First-principles data

HSE06 hybrid DFT run on UMn4P2 (uranium manganese phosphide) (P4_2/mnm), (100) face, 10.4 Å thick layer (remark: doubtful) finished: near-Fermi-level density of states (DOS, window half-width ≈ 0.2 eV) = 0.527 states/eV per atom
r2SCAN meta-GGA run on Ta2Si (tantalum silicide) (I4/mcm), substitutional Cu impurity at the Si site (Cu_Si), 1/8 substitution finished: near-Fermi-level density of states (DOS, window half-width ≈ 0.4 eV) = 0.536 states/eV per atom
HSE06 hybrid DFT run on PdNiIn3 intermetallic (P-3m1), (11-20) face, 6.7 Å thick layer (remark: doubtful) finished: near-Fermi-level density of states (DOS, window half-width ≈ 0.2 eV) = 0.358 states/eV per atom
PET-OMat-S (machine-learned potential) run on Sc3Ti3FeBiSb (P-6) finished: compression modulus = 88 GPa
rVV10 run on Mo4S2Se3Te3 (P1), substitutional Cl impurity at the Te site (Cl_Te) (site 3 of 3), 1/6 substitution (remark: doubtful: it relaxed to a cell whose proportions differ from the given one's by over 8%) finished: substitution energy = -0.14 eV
r2SCAN meta-GGA run on Na2NiVF7 (sodium nickel vanadium fluoride) (Imma), neutral vanadium-on-Ni antisite, 44-atom simulation cell, with respect to the elemental phases (remark: not the ground state; doubtful: two programs disagree under PBEsol) finished: ΔEf = -2.73 eV
SevenNet-l3i5 (machine-learned potential) run on CoPd3Ni4 intermetallic (I4/mmm), (100) face, 5.5 Å thick layer finished: specific surface energy = 1.72 J/m2
HSE06 hybrid DFT run on Y3Ni8Ga intermetallic (Cm), neutral Y vacancy (V_Y) (next to 3 Ga, 12 Ni and 1 Y), 36 atoms/cell finished: near-Fermi-level density of states (DOS, window half-width ≈ 0.4 eV) = 0.502 states/eV per atom